Simulation summary

Q: What does transition-state theory on r2SCAN+rVV10 give for the reaction HfCp2Cl2 → Hf(C5H5)2Cl* + Cl* (HfCp2Cl2 = dichlorobis(cyclopentadienyl)hafnium) at a full inhibitor layer of butanethiol (bound by BuSH → C4H9S* + ½ H2; 6.1 per nm²), less one molecule per cell, on bare W(110) (1.48 nm² cell, gas at 10 Pa) (remark: not checked against measurements; a product has no bond to the surface, and might desorb; from a constrained structure, not a true saddle; its electronic state is in doubt; the reference layer relaxed to a lower form; with estimated vibrations)?
A: The log10(k<sub>rev</sub>/s⁻¹) at 250 °C is 7.8.

Task: estimate the transition-state theory on ωB97M-V//r2SCAN+rVV10 result for the reaction N-H* + Hf(NMe2)4 → N-Hf(NMe2)3* + HNMe2 (Hf(NMe2)4 = tetrakis(dimethylamido)hafnium) at a full inhibitor layer of 1,2-ethanedithiol (bound by ethanedithiol + NH2* → C2H5S2* + NH3; 3.4 per nm²), less one molecule per cell, on a-Si<sub>3</sub>N<sub>4</sub> slab terminated by NH<sub>2</sub> (4.3 nm⁻²) and NH (4.3 nm⁻²) (in-plane cell area 1.16 nm², pressure of the gas 10 Pa) (remark: not checked against measurements; its edge-sharing tetrahedra may be unusually reactive; one patch of a glass that a learned potential made; the reference layer relaxed to a lower form; the slab has a lower form; with estimated vibrations).
Answer: common logarithm of the forward reaction rate coefficient (per second, from the adsorbed state) at 250 °C -8.9

Q: What does HSE06-D3(BJ)//r2SCAN+rVV10 give for the reaction O-H* + TiI4 → O-TiI3* + HI at a full inhibitor layer of (dimethylamino)trimethylsilane (bound by SiMe3(NMe2) + H* → SiC3H9* + C2H7N; 2.8 per nm²) on amorphous SiO<sub>2</sub> surface with an OH density of 4.1 nm⁻² (supercell area of 1.45 nm²) (remark: not checked against measurements; one patch of a glass that a learned potential made; the slab has a lower form)?
A: The ΔE<sub>TS</sub> (vs. separated reactants) is 1.62 eV, the energy barrier with respect to the adsorbed state is 2.33 eV, the inhibitor-induced shift in transition-state energy (inhibited minus uninhibited surface, each at its best site) is 2.25 eV, the ΔE<sub>rxn</sub> (separated reactants → adsorbed products) is 1.12 eV and the E(separated products) − E(separated reactants) is 1.24 eV.

Q: What does ωB97M-V//r2SCAN+rVV10 give for the reaction C5H7O2* + H2O → Hacac + OH* at a full inhibitor layer of acetylacetone (enol) (bound by Hacac + OH* → C5H7O2* + H2O; 3.6 per nm²) on amorphous Al<sub>2</sub>O<sub>3</sub> surface with an OH density of 7.2 nm⁻² (supercell area of 1.11 nm²) (remark: r2SCAN+rVV10 missed its lab check on layers' densities and losses; one patch of a glass that a learned potential made; the gaseous product is hardly bound there; the slab has a lower form)?
A: The ΔE<sub>rxn</sub> (separated reactants → adsorbed products) is 0.35 eV.